Calculated properties

HSE06 + spin-orbit coupling predicts that hole transport in ZnTe [P6<sub>3</sub>mc] has a Seebeck coefficient α for a doping density of 1e+18/cm³ at 300 K of 449 μV/K, a Seebeck coefficient α for a doping density of 1e+19/cm³ at 300 K of 255 μV/K and a Seebeck coefficient α for a doping density of 1e+20/cm³ at 300 K of 92 μV/K.
r2SCAN + spin-orbit coupling predicts that electrons in Mg5Te4Se [P3m1] has a Seebeck coefficient α for a doping density of 1e+18/cm³ at 300 K of -343 μV/K, a Seebeck coefficient α for a doping density of 1e+19/cm³ at 300 K of -149 μV/K and a Seebeck coefficient α for a doping density of 1e+20/cm³ at 300 K of -22 μV/K.